r2SCAN predicts that CsNa3(N3)4 (C2/m) has a magnetic moment per atom of 0.00 μB/atom.
PBE gives Zn2GeS4 (I-42m) a magnetic moment per atom of 0.00 μB/atom.
r2SCAN+rVV10 gives BrCl (Cmcm) a magnetic moment per atom of 0.00 μB/atom.
r2SCAN gives Ta3C2N (P3m1) a magnetic moment per atom of 0.00 μB/atom.
r2SCAN predicts that TiLa2N3H (Immm) has a magnetic moment per atom of 0.00 μB/atom.
r2SCAN predicts that AuPd5Eu2 (P4/mmm) (remark: the magnetic order is undecided) has a magnetic moment per atom of 0.00 μB/atom.
r2SCAN gives NiTaAs2 (Pnma) a magnetic moment per atom of 0.00 μB/atom.
PBE predicts that U2BiN2 (I4/mmm) has a magnetic moment per atom of 0.61 μB/atom.
r2SCAN+U predicts that Fe2Mn3SiO8 (R3m) has a magnetic moment per atom of 1.07 μB/atom.
r2SCAN gives ThSiS (I4/mmm) a magnetic moment per atom of 0.00 μB/atom.
r2SCAN+D4 predicts that C4O2N3Cl3 (Imm2) has a magnetic moment per atom of 0.00 μB/atom.
r2SCAN gives Sr2IrSi5 (Amm2) a magnetic moment per atom of 0.00 μB/atom.